Computed values

* GaAlB₂P₄ in Pm, -2.4% (100) biaxial strain: DFT-HSE06 computed band gap 0.82 eV
* LiSr₂AgO₄ (lithium strontium silver oxide) in P4/mmm, -1.5% axial strain in the [001] direction: HSEsol computed band gap 2.45 eV